RPBE gives C diffusion along the Σ13 (31-40)[0001] symmetric tilt grain boundary in hcp Ru (remark: the same calculation in r2SCAN missed its lab check) a relative energy of substitutional C, referenced to the most stable C state there of 0.92 eV and an interstitial C energy relative to the most stable C site there of 0.00 eV.